Simulation summary

According to DFT (PBEsol), Pd2ScLi (space group P4/mmm) (remark: doubtful: the cell and its end members may not have kept one structure) has a formation energy referenced to the Pm-3m phases of ScPd and LiPd of -83.70 meV/atom.